Computed values

According to r2SCAN, ZnO (P63mc) with Re on 2.78% of the Zn sites (1.2×10²¹ cm⁻³) (periodic array of neutral dopants, at the undoped r2SCAN lattice, fourth-lowest competing form, site symmetry 3m) (remark: not checked against measurements) has an energy relative to the preferred form with site symmetry 1 of 0.34 eV, a mean nearest-neighbor distance of Re of 2.107 Å, a shortest nearest-neighbor distance of Re of 2.089 Å, a longest nearest-neighbor distance of Re of 2.131 Å, a displacement of Re from the lattice site of 0.31 Å and a magnetic moment per dopant of 4.08 μB.

According to r2SCAN, Zn2SnO4 (P4122):Ta_Zn 12.5%, 3.1×10²¹ cm⁻³ (periodic array of neutral dopants, site beside 6 O, at the undoped r2SCAN lattice, a competing form, site symmetry 2) (remark: not checked against measurements) has an energy relative to the preferred form with site symmetry 1 of 0.33 eV, a mean nearest-neighbor distance of Ta of 2.052 Å, a shortest nearest-neighbor distance of Ta of 1.980 Å, a longest nearest-neighbor distance of Ta of 2.101 Å, a displacement of Ta from the lattice site of 0.00 Å and a magnetic moment per dopant of 0.95 μB.